{"formula": "reaction W((CH3)3CN)2(N(CH3)2)2(g) + 2 AlH3(N(CH3)3)(g) → W(s) + 2 AlH3(g) + 6 CH3NCH2(g) + 3 C2H6(g)", "xc": "rev-vdW-DF2", "remark": "this method missed its lab check, putting depositions too far uphill", "electronic energy change of the reaction, ΔE [eV]": 8.23, "ΔrG at 200 °C, pi = 1 bar for every gas [eV]": 1.27, "ΔrG at 300 °C, pi = 1 bar for every gas [eV]": -0.01, "ΔrG at 400 °C, pi = 1 bar for every gas [eV]": -1.28}
{"formula": "reaction Ir(hfac)(CO)2(g) + 5/2 CH3OH(g) → Ir(s) + 5/2 CHCF(g) + 2 CO2(g) + 5/2 HCHO(g) + 7/2 HF(g)", "case": "hfac: hexafluoroacetylacetonate", "xc": "RPBE//rev-vdW-DF2", "remark": "this method missed its lab check, putting depositions too far uphill", "electronic energy change of the reaction, ΔE [eV]": 6.26, "ΔrG at 200 °C, pi = 1 bar for every gas [eV]": 0.53, "ΔrG at 300 °C, pi = 1 bar for every gas [eV]": -0.53, "ΔrG at 400 °C, pi = 1 bar for every gas [eV]": -1.60}
{"formula": "the reaction Cu(hfac)(cod)(g) + 3 Al(C2H5)3(g) → CuAl2(s) + Al(C2H5)2(hfac)(g) + cod(g) + 7 C2H4(g) + 7/2 H2(g)", "case": "cod: 1,5-cyclooctadiene, hfac: hexafluoroacetylacetonate", "xc": "RPBE//rev-vdW-DF2", "remark": "this method missed its lab check, putting depositions too far uphill", "electronic energy change of the reaction, ΔE [eV]": 3.02, "ΔrG at 200 °C, pi = 1 bar for every gas [eV]": -3.13, "ΔrG at 300 °C, pi = 1 bar for every gas [eV]": -4.21, "ΔrG at 400 °C, pi = 1 bar for every gas [eV]": -5.28}
{"formula": "reaction Cu(dmap)2(g) → Cu(s) + Hdmap(g) + CH3N(CH3)CH2C(CH3)O(g)", "case": "Hdmap: 1-dimethylamino-2-propanol, dmap: 1-dimethylamino-2-propoxide", "xc": "rev-vdW-DF2", "remark": "this method missed its lab check, putting depositions too far uphill", "electronic energy change of the reaction, ΔE [eV]": -0.60, "ΔrG at 200 °C, pi = 1 bar for every gas [eV]": -1.71, "ΔrG at 300 °C, pi = 1 bar for every gas [eV]": -1.93, "ΔrG at 400 °C, pi = 1 bar for every gas [eV]": -2.14}